Crystal  Case  Method  Remark  Standard-state Gibbs free energy change (25 °C) [kJ/mol]
aqueous conversion of [TiCl(OH)(H2O)4]⁺ (octahedral, doublet) to [TiCl(OH)(H2O)3]⁺ (trigonal bipyramidal, doublet)  balanced with H2O(l)  LC-ωPBE-D3(BJ)/SMD//B3LYP-D4 with no outer waters  not checked against measurements  17.3
aqueous conversion of [Sn(SO4)(OH)(H2O)2]⁻ (distorted seesaw, singlet, ligand bound by 1 sulfuryl O) to [Sn(SO4)(OH)]⁻ (trigonal pyramidal, singlet, ligand bound by 2 sulfuryl O)  balanced by liquid water; ligand, in any protonation state: sulfate  LC-ωPBE-D3(BJ)/SMD//B3LYP-D4 with no outer waters  not checked against measurements  -13.6
aqueous conversion of [Mn(C3H4N2)2(H2O)4]²⁺ (octahedral, sextet, ligand bound by 2 ring N, protonated at ring N ×2) to [Mn(C3H4N2)2(H2O)3]²⁺ (trigonal bipyramidal, sextet, ligand bound by 2 ring N, protonated at ring N ×2)  balanced by liquid water; ligand, in any protonation state: imidazole  r²SCAN-D4/SMD//B3LYP-D4 with no outer waters  not checked against measurements  5.6
aqueous conversion of [TiO(C2H6O2)(H2O)3]²⁺ (distorted octahedral, singlet, ligand bound by 2 alcohol OH, protonated at coordinated alcohol O ×2) to [TiO(C2H6O2)(H2O)4]²⁺ (octahedral, singlet, ligand bound by 1 alcohol OH, protonated at alcohol O and coordinated alcohol O)  balanced by liquid water; ligand, in any protonation state: ethylene glycol  PBE0-D3(BJ)/SMD//B3LYP-D4 with no outer waters  not checked against measurements  12.5